Simulation summary

Formula, Space group, Case, Method, Remark, Result
SrNi2As2, I4/mmm, "(100) surface, 4.2 Å film", PBE, -, average nearest-neighbor distance 2.433 angstrom; film thickness (nucleus to nucleus) 3.166 angstrom; shortest interatomic distance d_min 2.301 angstrom
CsRbPtCl6, F-43m, -, RPBE, -, m_e* 1.17 m₀
monoclinic ordered Hf0.6Zr0.4N, C2/m, "neutral Zr vacancy (V_{Zr}), 30-atom cell", PBEsol, doubtful: it relaxed to a cell whose proportions differ from the given one's by over 8%, average DOS within approximately ±0.4 eV of the Fermi level 0.258 states/eV per atom
rhombohedral MgAl, R-3m, "(10-10) surface, 4.4 Å film", PBEsol, -, average nearest-neighbor distance 2.824 angstrom; film thickness (nucleus to nucleus) 2.739 angstrom; shortest interatomic distance d_min 2.747 angstrom
orthorhombic TiIrSi2, Pmc21, "(010) surface, 4.6 Å film", vdW-DF-cx, -, average DOS within approximately ±0.2 eV of the Fermi level 0.711 states/eV per atom
TaMoS2Se2, -, "neutral Ta vacancy in a sheet, 36-atom cell", PBE, -, work function Φ 5.60 eV
Au4Ag, -, "film, in (001) orientation,, about 7 Å thick ({110} on the underlying cubic axes)", PBEsol, -, average DOS within approximately ±0.2 eV of the Fermi level 0.281 states/eV per atom
tetragonal ordered In0.5Ga0.5BN2, I-4, -, WC, -, calculated widest DOS gap near the Fermi level E_F 2.751 eV; calculated HOMO-LUMO energy gap ΔE_HL 2.751 eV